Simulation summary

At the PBE0-D3(BJ) on r²SCAN+rVV10 geometries level, the reaction Si-N + H2 → Si-H + H-N of one molecule with one Si-N bond in amorphous SiOCN with 11% H (modelled as Si40O40N18C10H14) (lowest found in a search over such bonds) (remark: the same calculation in r2SCAN+rVV10 missed its lab check on reaction energies; the glass is a bond-switching model) shows a ΔEr with respect to the isolated gas molecule and the empty glass host (exothermic if < 0) of -0.31 eV.
At the ωB97M-V//r²SCAN+rVV10 level, the reaction Ru(tmm)(CO)3 → Ru(tmm)(CO)2* + CO (Ru(tmm)(CO)3 = tricarbonyl(trimethylenemethane)ruthenium) on a-Ta2O5 slab with 4.7 surface OH per nm² (1.27 nm² surface unit cell) (remark: r2SCAN+rVV10 missed its lab check on barriers; one patch of a glass that a learned potential made; the slab has a lower form) shows an activation barrier from the adsorbed state of 1.68 eV and an ETS relative to the separated reactants of 0.64 eV.